Computed values

crystal & space group & case & experiment & theory & remark & result \\
\hline
Mg2Fe3Al & R-3m & - & - & r2SCAN & - & largest atomic moment 2.69 μB; magnetisation 0.00 T; size of the spin polarisation at Fermi level 0.00 %; lead of parallel spins over the best other order -47 meV per magnetic atom \\
TlCaZrF7 & Cmcm, no. 63 & - & - & r2SCAN & - & density 4.76 g/cm³; energy above competing phases 2 meV/atom; cohesive energy 5.32 eV/atom \\
Pb4Hf3TeO13 & R3m, no. 160 & - & - & crystal optics for second-harmonic generation (r2SCAN's bands, shifted to HSE06's gap) & - & birefringence at 1064 nm 0.012 \\
Ba4PtO6 (11-20) & R-3c, no. 167 & - & - & r2SCAN & - & surface energy 0.7 J/m² \\
Cr4GeSe8 & F-43m, no. 216 & - & - & r2SCAN & - & density 5.25 g/cm³; energy above competing phases 14 meV/atom; cohesive energy 3.63 eV/atom; states at Fermi level 0.06 per eV per atom \\
ScAg2In4 & I4/mmm, no. 139 & - & - & r2SCAN & - & volume 22 Å³ per atom \\
1T'-TaTe2 & C2/m, no. 12 & - & - & r2SCAN & - & resistivity times mean free path 38.1 10⁻¹⁶ Ω m²; resistivity times mean free path, along the best axis 18.4 10⁻¹⁶ Ω m²; resistivity times mean free path, along the worst axis 84.1 10⁻¹⁶ Ω m²; spin polarisation of the current, negative for the minority spin 0.00 % \\
V3MoO6 & R3, no. 146 & - & - & r2SCAN+U & without LO-TO splitting & top optical phonon 654 cm⁻¹ \\
Bi2SiO5 & Cmc21, no. 36 & - & - & Boltzmann equation in r2SCAN & - & share of the lattice thermal conductivity that is tunnelling between modes at 300 K by the Boltzmann equation in r2SCAN 23.25 %; ratio of the lattice thermal conductivity in r2SCAN at 300 K in the best direction to that in the worst 3.02; lattice thermal conductivity in r2SCAN at 300 K in the worst direction 1.04 W/(m K); mean width of the phonons, as a share of their frequency, in r2SCAN at 300 K 4.2 %; mean lattice thermal conductivity at 300 K by the Boltzmann equation in r2SCAN 1.96 W/(m K) \\
Rh3Sn4 & C2/m, no. 12 & - & - & r2SCAN & - & volume 20 Å³ per atom \\
ScSnO2 & R-3m, no. 166 & - & - & r2SCAN & - & volume 15 Å³ per atom \\
CaEuTbNbO6 (11-2) & P-1, no. 2 & - & - & r2SCAN & 4f levels left out & ionization potential 2.5 eV \\
KBaAg2Te4 & I4mm & - & - & r2SCAN+rVV10 & - & energy of formation -0.9 eV per atom \\
ZnMoO4 & P2/c & (111) surface & - & r2SCAN & - & surface energy 0.6 J/m² \\
TiSn4O10 & P-421m, no. 113 & - & - & HSE06 & - & net moment 0.0 μB per atom \\
MgCdZn2S4 & I-42m, no. 121 & - & - & r2SCAN & - & density 3.79 g/cm³; energy above competing phases 25 meV/atom; cohesive energy 3.28 eV/atom \\
Ca2Zn3Al6 & P-62m, no. 189 & - & - & isotropic Eliashberg theory in r2SCAN & - & superconducting temperature by isotropic Eliashberg theory 0.0 K \\
MgCr2Se4 & C2/m, no. 12 & - & - & r2SCAN & - & bulk modulus 61 GPa \\
alpha-B2O3 & P3121 & - & band gap 9.0 eV (α, hexagonal) & r2SCAN+U & - & calculated band gap 7.3 eV \\
Ca5PN5 & Pbcm, no. 57 & - & - & r2SCAN & - & net moment 0.0 μB per atom \\
K2Cu3Ge5O14 & P-1, no. 2 & - & - & r2SCAN+U+rVV10 & - & share of the heat-carrying phonons' scattering that is by four-phonon collisions at 300 K by the Boltzmann equation in r2SCAN+U 19.1 %; free path beyond which half of the heat is carried at 300 K by the Boltzmann equation in r2SCAN+U 20.1 nm \\
Ta3Ni7 (311) & C2/m, no. 12 & spin-restricted & - & r2SCAN+rVV10 & - & surface energy 3.1 J/m² \\
Zr6AgIn & Fm-3m, no. 225 & - & - & r2SCAN & - & volume 22 Å³ per atom \\
Sc2TiN3 & C2/m, no. 12 & - & - & r2SCAN & - & shear modulus 185 GPa; Young's modulus 442 GPa \\